First-principles data

bare Co(0001), reaction Si(nPr)(OMe)3 → C6H15O3Si* + H* (by C-H scission; Si(nPr)(OMe)3 = trimethoxy(propyl)silane), 1.47 nm² cell by optB88-vdW//r²SCAN+rVV10 (remark: not checked against measurements) -> reaction energy (from the separated reactants to the adsorbed products, with the surface annealed) -1.12 eV